The reaction O-H* + Ru(EtCp)2 → O-Ru(EtCp)* + EtCpH (Ru(EtCp)2 = bis(ethylcyclopentadienyl)ruthenium) at a full inhibitor layer of phenylphosphonic acid (bound by PhPO3H2 + OH* → PC6H6O3* + H2O; 3.4 per nm²) on OH-terminated amorphous SiO2 (4.1 OH nm⁻²) (1.45 nm² cell) was studied in r2SCAN+rVV10 (remark: not checked against measurements; a structure isn't fully relaxed; from a constrained structure, not a true saddle; one patch of a glass that a learned potential made; the slab has a lower form), where its E_TS relative to the separated reactants equals 9.50 eV and its activation energy from the adsorbed state equals 10.19 eV.
The reaction HfCp(OMe)3 → Hf(C5H5)(OMe)2* + OMe* (HfCp(OMe)3 = (cyclopentadienyl)trimethoxohafnium) at a full inhibitor layer of butanethiol (bound by BuSH → C4H9S* + ½ H2; 6.1 per nm²), less one molecule per cell, on bare W(110) (1.48 nm² cell) was studied in optB88-vdW//r2SCAN+rVV10 (remark: not checked against measurements; from a constrained structure, not a true saddle; the inhibitors move aside, over an unknown barrier; the reference layer relaxed to a lower form), where its E_TS relative to the separated reactants equals 3.28 eV, its activation energy from the adsorbed state equals 4.24 eV and its ΔE_TS, inhibited minus uninhibited surface, each at its best site equals 6.10 eV.
The reaction Cu(hfac)2 → Cu(hfac)* + hfac* (Cu(hfac)2 = bis(hexafluoroacetylacetonato)copper) at a full inhibitor layer of aniline (bound by aniline → C6H6N* + ½ H2; 5.4 per nm²), less one molecule per cell, on clean (111) surface of copper (1.48 nm² cell) was studied in rev-vdW-DF2//r2SCAN+rVV10 (remark: not checked against measurements; a lower path may exist; from a constrained structure, not a true saddle; other bonds change too), where its E_TS relative to the separated reactants equals 4.53 eV and its ΔE_TS, inhibited minus uninhibited surface, each at its best site equals 5.86 eV.
Within r2SCAN+rVV10, the reaction O-H* + Hf(NMe2)4 → O-Hf(NMe2)3* + HNMe2 (Hf(NMe2)4 = tetrakis(dimethylamido)hafnium) at a full inhibitor layer of p-toluidine (bound by toluidine + OH* → C7H8N* + H2O; 4.2 per nm²), less one molecule per cell, on OH-terminated amorphous HfO2 (6.7 OH nm⁻²) (1.19 nm² cell) (remark: not checked against measurements; from a constrained structure, not a true saddle; one patch of a glass that a learned potential made) is found to have an E_TS relative to the separated reactants of 1.91 eV, an activation energy from the adsorbed state of 2.85 eV and a ΔE_TS, inhibited minus uninhibited surface, each at its best site of 3.96 eV.